BaMn₄FeGe₃ in P4/mmm; r²SCAN; bulk modulus: 60 GPa
ZrAg6Al2 in I4/mmm; GGA-PBEsol; bulk modulus: 116 GPa